Computed values

Sr$_{4}$CrFeO$_{6}$ (space group C2/m) / DFT (PBEsol) / maximum site-projected spin moment 2.339 μ_B
VWFe (space group P4/nmm) / MACE-MPA-0 (machine-learned potential) / single-crystal elastic constant C44 99.72 GPa / Hill-averaged Poisson ratio 0.323 / isotropic aggregate V$_{P}$ 5.707 km/s / transverse acoustic velocity v$_{T}$ in polycrystalline form 2.921 km/s / Debye temperature derived from elastic moduli 406.2 K